Formula  Symmetry  Case  Functional  Remark  ΔE_f [eV/atom]  expt.
rhombohedral H₃LiNa₂O₃W  R3, No. 146  -  DFT (PBEsol)  -  -1.24  -
tetragonal CaGaPt₂Zn  P4/nmm, No. 129  -  r2SCAN-L  -  -0.84  -
tetragonal BeFeSi  I4mm, No. 107  -  RPA@r2SCAN  -  -0.31  -
CsCl-type barium oxide  Pm3̄m, No. 221  -  SevenNet-0 (machine-learned potential)  -  -2.20  BaO (Fm-3m): formation enthalpy -133.5 kcal/mol, or -2.895 eV/atom (298 K)
trigonal C₄SiTa₂V  P3m1, No. 156  -  hybrid DFT (HSE06)  -  -0.02  -
rhombohedral Hf₃Nb₂O₁₀  R3̄m, No. 166  -  DFT (r2SCAN)  -  -3.32  -
RhAsS  Pmn21  -  DFT (r2SCAN)  -  -0.72  -
NbZr2SiC4  P3m1  -  RPA@r2SCAN  -  -0.05  -
tetragonal NiTe₄Y₅  I4/m, No. 87  -  DFT (r2SCAN)  -  -1.33  -
trigonal F₆S₂SiZn₃  P3̄m1, No. 164  -  DFT (LDA)  doubtful: it includes the strain energy of another functional's geometry  -2.17  -
trigonal C₆Si₂V₃W  P3m1, No. 156  P3m1-ordered, unlike-pair fraction 8%  MACE-MPA-0 (machine-learned potential)  -  0.05  -
trigonal NbS₆SnTi  P3̄1c, No. 163  -  r2SCAN+rVV10  -  -1.07  -
CaTiCl6  R-3  -  SevenNet-l3i5 (machine-learned potential)  -  -1.85  -
Na3VTe4  I-43m  -  DFT (PBEsol)  -  -0.53  -
tetragonal AsNa₂PZn₂  P4̄m2, No. 115  -  SevenNet-l3i5 (machine-learned potential)  -  -0.28  -
orthorhombic GaIn₃Pt₁₀Y₂  Amm2, No. 38  -  optB88-vdW  doubtful: it includes the strain energy of another functional's geometry  -0.69  -
tetragonal AsBaLi₂P  I4mm, No. 107  -  DFT (r2SCAN)  -  -1.02  -
rhombohedral BiSb₃Te₃  R3̄m, No. 166  -  r2SCAN+D3(BJ)  -  -0.13  -
hexagonal Ge₆HfNi₆  P6/mmm, No. 191  -  hybrid DFT (HSE06)  doubtful: it includes the strain energy of another functional's geometry  -0.37  -
HfTaW2Si4C8  Cm  -  PET-OMAD-S (machine-learned potential)  -  0.10  -
tetragonal Ag₄Ni₅  I4/mmm, No. 139  -  DFT (r2SCAN)  -  0.12  -
BaLa2SnO6  R-3  -  DFT (r2SCAN)  -  -2.99  -
hexagonal CsCuSe  P6₃/mmc, No. 194  -  DFT (r2SCAN)  -  -0.78  -
orthorhombic Fe₄Ge₃Si₃  C222, No. 21  -  DFT (PBEsol)  -  -0.35  -